Computed values

[r2SCAN+rVV10] lithium strontium iron nitride (LiSr2Fe2N3) (space group No. 15), substitutional indium on the iron site, substitution level 1/8: cell spin magnetic moment = 3 Bohr magnetons, largest single-site spin moment (m_max) = 2.921 Bohr magnetons